Computed values

formula, case, method, remark, ¹⁷O quadrupolar coupling constant C_Q [MHz]
amorphous InGaZnO4 (cooled at 3 K/ps), "O atom (bonded to 2 In, 1 Ga and 1 Zn; 3.84 Å from the defect) at an O vacancy (charge +2; the missing O was bonded to 2 In and 2 Ga; nearest metals Ga at 2.0 Å, Ga at 2.3 Å, In at 2.5 Å, In at 2.5 Å and Ga at 3.0 Å)", HSE06 on r2SCAN geometries, such values missed their lab check; a learned potential made the glass, 2.60